| crystal | space group | case | functional | remark | result |
|---|---|---|---|---|---|
| IrRh2CoO8 | Cmmm, no. 65 | neutral N at an interstitial site, 24-atom cell, chemical potentials of the pure elements | r2SCAN | doubtful: it includes the strain energy of another functional's geometry | defect formation enthalpy ΔHf 4.05 eV |
| TiIr2 | Cmmm, no. 65 | - | r2SCAN | - | N(E) within ~0.2 eV of EF 0.564 states/eV per atom |
| Ga7Te10 | R32 | Pt substituting for Te (site 3 of 5), 1 in 20 | LDA | doubtful: it includes the strain energy of another functional's geometry | substitutional energy 1.03 eV |
| TiBi4 | C2/c, no. 15 | Ti-site Hf, on 1 of 6 sublattice sites | BLYP | - | N(E) within ~0.4 eV of EF 0.682 states/eV per atom |
| Y2Sc4Ge3O2 | I4/mmm | Si substituting for Ge (9-fold site), 8.33% Si | r2SCAN | - | N(E) within ~0.4 eV of EF 0.491 states/eV per atom |
| Ni2AuIn4 | R-3m | - | r2SCAN | - | unit cell dimension a 4.196 Å; unit-cell edge length c 27.13 Å; ρ_calc 9.318 g/cm³; mean nearest-neighbour (NN) spacing 2.638 Å; shortest interatomic distance 2.631 Å |
| Fe5Co3PdNi | P4mm, no. 99 | (110) surface, 3.8 Å thick | r2SCAN | - | magnetic moment per atom 2.22 Bohr magnetons per atom |
| Fe2Ir | C2/m, no. 12 | (001) surface, 17.5 Å thick | HSE06 | - | workfunction 4.58 eV |
| IrPS3Se | C2/m, no. 12 | two-dimensional crystal, 2 ML | r2SCAN+D3(BJ)-ATM+SOC | - | calculated lowest direct bandgap 1.772 eV |
| RhPt2Zn | I4/mmm, no. 139 | (100) surface, 3.8 Å thick | r2SCAN | - | workfunction 5.27 eV |
| Mg2MnNi3 | P63/mmc | (10-10) surface, 4.2 Å film | PBEsol+SOC | - | magnetic moment per atom 0.72 Bohr magnetons per atom |
| In8Se | - | (100) film, about 11 Å thick, with Ga for the outermost In | HISS | - | calculated band-gap energy 0.00 eV |
| BaSn2Te3 | P-1 | - | r2SCAN | - | calculated band-gap energy 0.82 eV |
| K2MgGeSe4 | - | (100) surface slab, approximately 12 Å thick, indexed in the ordered unit cell, with Te on the outermost Se sites | HSEsol | - | ionization potential (IP) 6.31 eV |
| SbVS4 | C2/m | sheet, 1 layer | rVV10 | - | workfunction 5.90 eV |
| Cs2TeO2F4 | C2/m, no. 12 | - | SevenNet-l3i5 (machine-learned potential) | - | softest optical mode frequency at q = 0 (negative if unstable) 33.94 cm^-1 |